Simulation summary

According to DFT-r2SCAN, a Nb-on-Ta substitution (Nb_Ta) in a sheet of Ta2CS2 (1 in 14) has a density of states within about 0.4 eV of the Fermi level of 0.256 states/eV per atom.
At the DFT-PBEsol level, HgInPSe (R3m) shows an elastic constant C44 of 19.45 GPa, a Poisson's ratio (Hill average) of 0.331, a longitudinal speed of sound in a polycrystal of 3.674 km/s, a transverse speed of sound in a polycrystal of 1.849 km/s and an elastic Debye temperature of 206.0 K.
According to DFT-r2SCAN, a NbV4Pt5(101) slab (P4/mmm) (10.7 Å film) (remark: doubtful: the cells may differ in a second way, such as a distortion that only some of them made, so their differences needn't come from the stated change) has a density of states within about 0.2 eV of the Fermi level of 0.913 states/eV per atom.
According to DFT-r2SCAN, a neutral Al-on-As antisite defect (Al_As) (site 1 of 4) in InAl5P2As4 (P1) (24-atom cell) (remark: doubtful: the moment doesn't fit the electron count, so bands are partly filled on this k-mesh) has a net spin moment of the cell of 1.333 μB and a largest spin moment on one atom of 0.236 μB.
According to DFT-r2SCAN, a MoAs2(010) slab (C2/m) (8.2 Å film) has a mean distance to the nearest neighbour of 2.544 Å, a distance between the film's outermost nuclei of 6.933 Å and a shortest distance between two atoms of 2.464 Å.
At the LAK level, Mg2RhAl3 (P6_3/mmc) shows a density of states within about 0.4 eV of the Fermi level of 0.375 states/eV per atom.
According to HISS, an As-on-O substitution (As_O) in ordered Mg0.25Cd0.25Zn0.5O (I-4) (1 in 16) (remark: doubtful) has a calculated widest gap near the Fermi level of 0.639 eV, a net spin moment of the cell of 1 μB and a largest spin moment on one atom of 0.372 μB.
According to DFT-HSE06, Ge23Se (P1) (far pair) has a calculated widest gap near the Fermi level of 0.288 eV and a calculated gap between filled and empty levels of 0.000 eV.
At the DFT-r2SCAN level, VRuRh4 (P2/m) shows a volume of 14 Å³ per atom.
According to DFT-r2SCAN, a neutral Sb-site vacancy (V_Sb) (8-fold site) in La3ZrSb5 (P6_3/mcm) (36-atom cell, from the pure elements) has a formation energy of 1.4 eV.
At the DFT (LDA) level, ordered Ta0.5Nb0.5MoAs4 (Pm) (remark: doubtful: it includes the strain energy of another functional's geometry) shows a formation energy of -0.4 eV per atom.
At the r2SCAN+rVV10 level, Rb2NiBr5 (I4mm) (remark: doubtful: it includes the strain energy of another functional's geometry) shows a formation energy of -1.4 eV per atom.